According to PET-OMat-S (machine-learned potential), TaV2Ge6 in C222 has an incompressibility of 141 GPa. According to rev-vdW-DF2, tetragonal Ca2AgIn in P4/mmm, tetragonal (remark: doubtful) has a Fermi-surface average of v_F of 4.885 10⁵ m/s. At the DFT (PBEsol) level, rhombohedral Y2GaC in R-3m, rhombohedral shows a Debye characteristic temperature from elastic data of 315.5 K. According to DFT (PBEsol), cubic YPdCu2 in Fm-3m, cubic has a cell volume per atom of 16 Å^3/atom.